Computed values

Compound & Space group & Functional & Calculated E$_g$ [eV] \\
\hline
Mn$_5$Ge & P$\bar{6}$2m & HSE06 & 0.0 \\